DFT results

When Fm-3m CaS(100) on top of P4_2/nmc ZrO2(001) is calculated with r2SCAN+rVV10 with HSE06 band edges, the valence band discontinuity ΔE_v (positive if higher in CaS) is 2.88 eV and the conduction band discontinuity ΔE_c (positive if higher in CaS) is 0.58 eV.

We ran r2SCAN with HSE06 band edges on the GaN(000-1)/ZrAl3 interface (remark: this method failed its lab check) and found that its n-type Schottky barrier height is 0.40 eV and its p-type Schottky barrier height is 2.76 eV.

We ran r2SCAN with HSE06 band edges on crystalline Ir3Ru on amorphous Al2O3 (remark: a learned potential made the glass; doubtful) and found that its p-type Schottky barrier height is 3.301 eV.

When an I4_1/amd Sn(110) contact on P4mm PbTiO3(100) is calculated with r2SCAN+rVV10 with HSE06 band edges (remark: this method failed a lab check: a barrier's change between two metals on one substrate), the n-type Schottky barrier height is 0.94 eV and the p-type Schottky barrier height is 1.92 eV.

When the BeTe(110)/Hf2Ga3 interface is calculated with r²SCAN, the interfacial energy is 0.84 J/m2.

We ran r2SCAN+rVV10 on Ni(111) on YF3(001) (β-YF3 structure) and found that its interfacial distance is 2.07 Å.

When the GaAsP (P content 37.5%)/InAlP (In content 6.25%) heterojunction on a (001) In0.0625Al0.9375P substrate is calculated with HSE06 with spin–orbit coupling, the conduction band discontinuity ΔE_c (positive if higher in In0.0625Al0.9375P) is -0.570 eV, the valence band discontinuity ΔE_v (positive if higher in GaAs0.625P0.375) is 0.968 eV, the calculated bandgap of GaAs0.625P0.375 is 1.830 eV and the calculated bandgap of In0.0625Al0.9375P is 2.228 eV.

When the AlAsP (P content 25%)/GaAsP (P content 56.25%) heterojunction on a (001) AlAs0.8125P0.1875 substrate is calculated with HSE06 with spin–orbit coupling, the conduction band discontinuity ΔE_c (positive if higher in GaAs0.4375P0.5625) is 0.292 eV, the valence band discontinuity ΔE_v (positive if higher in AlAs0.75P0.25) is -0.496 eV, the calculated bandgap of AlAs0.75P0.25 is 1.978 eV and the calculated bandgap of GaAs0.4375P0.5625 is 1.775 eV.

We ran r2SCAN+rVV10 on Fm-3m Pd(111) on a P6_3/mmc BN(0001) substrate and found that its shortest interatomic distance across the interface is 2.84 Å and its interfacial dipole energy is 1.17 eV.

We ran r2SCAN+rVV10 with HSE06 band edges on a R32 Ni3Se2(10-11) contact on Pnma YF3(010) (remark: this method failed a lab check: a barrier's change between two metals on one substrate) and found that its n-type Schottky barrier height is 3.69 eV and its p-type Schottky barrier height is 6.63 eV.

We ran r2SCAN+rVV10 on Pm-3m YPt3(100) on an Im-3m Cr(100) substrate and found that its interface separation energy is 5.08 J/m2, its shortest interatomic distance across the interface is 2.66 Å and its work function difference (YPt3 minus Cr) is 1.50 eV.

We ran r2SCAN+rVV10 on I-42d CuInTe2(110) on top of P-4m2 InGaSb2(112) [zincblende (110)], lattice match 2 (remark: not checked against measurements) and found that its valence band discontinuity ΔE_v (positive if higher in CuInTe2) is -0.16 eV and its conduction band discontinuity ΔE_c (positive if higher in CuInTe2) is 0.28 eV.

When a P6_422 TaSi2(10-10) contact on F-43m ErNiSb(100) is calculated with r2SCAN+rVV10 with HSE06 band edges (remark: this method failed a lab check: a barrier's change between two metals on one substrate; 4f levels left out), the n-type Schottky barrier height is 0.12 eV and the p-type Schottky barrier height is 0.28 eV.

We ran r2SCAN+rVV10 on I-42d ZnGeAs2(110) on top of P-4m2 AlInAs2(112) [zincblende (110)], lattice match 2 (remark: not checked against measurements) and found that its valence band discontinuity ΔE_v (positive if higher in ZnGeAs2) is 0.28 eV and its conduction band discontinuity ΔE_c (positive if higher in ZnGeAs2) is -0.26 eV.

When amorphous Si0.6Hf0.4O2 on SiGe is calculated with r²SCAN (remark: a learned potential made the glass; this method failed its lab check), the volumetric mass density of the gate dielectric is 4.301 g/cc and the high-frequency dielectric constant of the insulator is 2.578.

We ran r2SCAN+rVV10 with HSE06 band edges on Fm-3m ZrO2(111) on top of P-3m1 La2O2S(0001) and found that its valence band discontinuity ΔE_v (positive if higher in ZrO2) is -1.33 eV and its conduction band discontinuity ΔE_c (positive if higher in ZrO2) is -0.42 eV.

We ran r2SCAN+rVV10 on Pmmn Ag3Sn(100) on Pnma CoB(001) and found that its interface separation energy is 2.72 J/m2, its shortest interatomic distance across the interface is 2.49 Å and its work function difference (Ag3Sn minus CoB) is -0.35 eV.

When Pnma LaLuO3(100) on I4mm BaSrTi2O6(100) [perovskite (110)] is calculated with r2SCAN+rVV10 with HSE06 band edges, the valence band discontinuity ΔE_v (positive if higher in LaLuO3) is -0.32 eV and the conduction band discontinuity ΔE_c (positive if higher in LaLuO3) is 2.93 eV.

We ran HSE on P-4m2 InGaAs2(112) [zincblende (110)] on top of F-43m InAs(110), lattice match 2 (remark: not checked against measurements) and found that its valence band discontinuity ΔE_v (positive if higher in InGaAs2) is 0.03 eV and its conduction band discontinuity ΔE_c (positive if higher in InGaAs2) is 0.33 eV.

When Ti3Ta on a-ZrO2 is calculated with r2SCAN with HSE06 band edges (remark: a learned potential made the glass; doubtful), the p-type Schottky barrier height is 4.14 eV.

We ran r2SCAN+rVV10 with HSE06 band edges on I-42d AgAlSe2(110) on top of P-3m1 La2O3(0001) and found that its valence band discontinuity ΔE_v (positive if higher in AgAlSe2) is 1.14 eV and its conduction band discontinuity ΔE_c (positive if higher in AgAlSe2) is -1.82 eV.

When the La0.5Y0.5ScO3/KNbO3 heterojunction on a (001) SrTiO3 substrate is calculated with a dielectric-dependent hybrid with spin–orbit coupling (remark: this method failed a lab check: barrier for electrons), the conduction band discontinuity ΔE_c (positive if higher in KNbO3) is -3.456 eV.

When the CdZnTe2(110)/Ru2B3 interface is calculated with r²SCAN, the interfacial energy is 1.17 J/m2.

We ran r2SCAN+rVV10 with dielectric-dependent hybrid r2SCAN band edges on P-4m2 InGaP2(100) [zincblende (110)] on top of P-4m2 AlInAs2(112) [zincblende (110)], lattice match 3 (remark: not checked against measurements) and found that its valence band discontinuity ΔE_v (positive if higher in InGaP2) is -0.19 eV and its conduction band discontinuity ΔE_c (positive if higher in InGaP2) is 0.12 eV.

We ran r2SCAN+rVV10 on Pnma SrCaSi(001) on R-3m Sr3V2O8(0001) and found that its interface separation energy is 0.91 J/m2, its shortest interatomic distance across the interface is 2.23 Å and its interfacial dipole energy is 2.08 eV.

We ran r2SCAN+rVV10 with HSE06 band edges on P4mm BaTiO3(110) on top of I4/mmm Ba2ZrO4(001) and found that its valence band discontinuity ΔE_v (positive if higher in BaTiO3) is -1.02 eV and its conduction band discontinuity ΔE_c (positive if higher in BaTiO3) is -2.34 eV.

We ran r²SCAN on an a-Ga0.8Zr0.2O1.6/GaN stack (remark: a learned potential made the glass) and found that its volumetric mass density of the gate dielectric is 4.921 g/cc and its high-frequency dielectric constant of the insulator is 3.559.

We ran r2SCAN+rVV10 on Ca(111) on V-ended VB2(0001) (aluminium diboride structure) and found that its work of interfacial separation per unit area is 2.30 J/m2, its work of adhesion (lesser of the work of separation and twice the metal surface energy) is 1.12 J/m2, its equilibrium contact angle is 0 degrees and its interfacial distance is 2.72 Å.

We ran r2SCAN+rVV10 on P31c Si3N4(10-10) on a P-3m1 HfS2(0001) substrate and found that its interface separation energy is 0.55 J/m2, its shortest interatomic distance across the interface is 2.30 Å and its interfacial dipole energy is 0.52 eV.

When a P6_3/mmc Ti2AlN(0001) contact on I4/mmm Ba4As2O(101) is calculated with r2SCAN+rVV10 with HSE06 band edges (remark: this method failed a lab check: a barrier's change between two metals on one substrate), the n-type Schottky barrier height is -0.18 eV and the p-type Schottky barrier height is 1.32 eV.

We ran r2SCAN+rVV10 on Fm-3m LaS(100) on a Fd-3m MgAl2O4(100) substrate and found that its shortest interatomic distance across the interface is 2.38 Å.

When F-43m CuI(110) on top of P-4m2 InGaAs2(100) [zincblende (110)], lattice match 3 is calculated with HSE (remark: this method missed its lab check), the valence band discontinuity ΔE_v (positive if higher in CuI) is 0.51 eV and the conduction band discontinuity ΔE_c (positive if higher in CuI) is 2.47 eV.